CaCo2ZnGe2 (space group P-3m1) by r2SCAN → imaginary part of the dielectric constant due to interband transitions at 0.5 eV 41, imaginary part of the dielectric constant due to interband transitions at 0.75 eV 22, imaginary part of the dielectric constant due to interband transitions at 1 eV 14, imaginary part of the dielectric constant due to interband transitions at 1.25 eV 17, imaginary part of the dielectric constant due to interband transitions at 1.5 eV 23, imaginary part of the dielectric constant due to interband transitions at 2 eV 14
Ca₃Ni₄P₄ (space group Immm) by r2SCAN → imaginary part of the dielectric constant due to interband transitions at 0.5 eV 42, imaginary part of the dielectric constant due to interband transitions at 0.75 eV 22, imaginary part of the dielectric constant due to interband transitions at 1 eV 15, imaginary part of the dielectric constant due to interband transitions at 1.25 eV 16, imaginary part of the dielectric constant due to interband transitions at 1.5 eV 15, imaginary part of the dielectric constant due to interband transitions at 2 eV 11